First-principles data

non-crystalline Al32.9Si5.1B4.7O38.4N18.9
functional: r2SCAN+rVV10
remark: a learned potential made the glass
mass density: 3.017 g/cc
Young's modulus: 168.149 GPa
cation coordination number (mean): 4.169
mean bond length ⟨d⟩: 1.787 Å
formation energy relative to the pure elements: -2.446 eV atom⁻¹

non-crystalline Te-Si-Ge (34 at.% Si and 26 at.% Ge, balance Te)
functional: r2SCAN+rVV10
remark: a learned potential made the glass
mass density: 4.56 g/cc

non-crystalline aluminum barium silicon zirconium oxide (Al0.54Ba0.25Si0.16Zr0.05O1.48)
functional: r2SCAN+rVV10
remark: a learned potential made the glass
mass density: 3.74 g/cc

amorphous As22Se40Te38
functional: r2SCAN+rVV10
remark: a learned potential made the glass
mass density: 5.017 g/cc
Young's modulus: 17.525 GPa
CN_avg: 2.292
mean bond length ⟨d⟩: 2.567 Å
formation energy relative to the pure elements: 0.046 eV atom⁻¹

amorphous Si94Al6 oxynitride with 38% N
functional: r2SCAN+rVV10
remark: a learned potential made the glass
mass density: 2.596 g/cc
Young's modulus: 136.292 GPa
cation coordination number (mean): 3.982
mean bond length ⟨d⟩: 1.684 Å
formation energy relative to the pure elements: -2.130 eV atom⁻¹

a-Ni-Si-Nb (29 at.% Si and 19 at.% Nb, balance Ni)
functional: r2SCAN meta-GGA
remark: a learned potential made the glass
mass density: 7.544 g/cc
CN_avg: 11.923
mean bond length ⟨d⟩: 2.586 Å
formation energy relative to the pure elements: -0.412 eV atom⁻¹

non-crystalline IGZO (In:Zn:Ga = 59:30:11)
functional: r2SCAN+rVV10
remark: a learned potential made the glass
mass density: 6.399 g/cc
Young's modulus: 104.452 GPa
cation coordination number (mean): 5.082
mean bond length ⟨d⟩: 2.097 Å
formation energy relative to the pure elements: -1.739 eV atom⁻¹

amorphous Sb23Ag15Ge14Te48
functional: r2SCAN+rVV10
remark: a learned potential made the glass
mass density: 6.230 g/cc
Young's modulus: 28.723 GPa
CN_avg: 3.457
mean bond length ⟨d⟩: 2.827 Å
formation energy relative to the pure elements: 0.029 eV atom⁻¹

non-crystalline Ge-Se-Te-S (30 at.% Se, 26 at.% Te and 10 at.% S, balance Ge)
functional: r2SCAN+rVV10
remark: a learned potential made the glass
mass density: 4.57 g/cc

non-crystalline lanthanum aluminum titanium oxide (La0.66Al0.21Ti0.13O1.565)
functional: r2SCAN+rVV10
remark: a learned potential made the glass
mass density: 5.576 g/cc
Young's modulus: 90.831 GPa
cation coordination number (mean): 6.167
mean bond length ⟨d⟩: 2.328 Å
formation energy relative to the pure elements: -3.593 eV atom⁻¹

non-crystalline hafnium tantalum tellurium oxide (Hf0.4Ta0.23Te0.37O2.115)
functional: r2SCAN+rVV10
remark: a learned potential made the glass
mass density: 7.29 g/cc

non-crystalline Se-As-Sb-Ge (18 at.% As, 15 at.% Sb and 11 at.% Ge, balance Se)
functional: r2SCAN+rVV10
remark: a learned potential made the glass
mass density: 4.682 g/cc
Young's modulus: 18.238 GPa
CN_avg: 2.557
mean bond length ⟨d⟩: 2.492 Å
formation energy relative to the pure elements: -0.134 eV atom⁻¹

non-crystalline Si24.7B12.2O54.3N8.8
functional: r2SCAN+rVV10
remark: a learned potential made the glass
mass density: 2.205 g/cc
Young's modulus: 67.751 GPa
cation coordination number (mean): 3.638
mean bond length ⟨d⟩: 1.574 Å
formation energy relative to the pure elements: -2.511 eV atom⁻¹

non-crystalline Si-Ca-O (cation ratio Si:Ca = 78:22)
functional: r2SCAN+rVV10
remark: a learned potential made the glass
mass density: 2.497 g/cc
Young's modulus: 67.130 GPa
cation coordination number (mean): 4.417
mean bond length ⟨d⟩: 1.856 Å
formation energy relative to the pure elements: -3.062 eV atom⁻¹

amorphous Al52B25Si23 oxide
functional: r2SCAN+rVV10
remark: a learned potential made the glass
mass density: 2.52 g/cc

a-Co-Ta-Fe (11 at.% Ta and 10 at.% Fe, balance Co)
functional: r2SCAN meta-GGA
remark: a learned potential made the glass; some cells are partly ordered
mass density: 10.2 g/cc